{"formula": "Pt6CoIrSi8", "sg": "Cm", "xc": "r²SCAN", "average distance between Ir and its 10 nearest neighbours [Å]": 2.637, "average distance between Co and its 10 nearest neighbours [Å]": 2.575}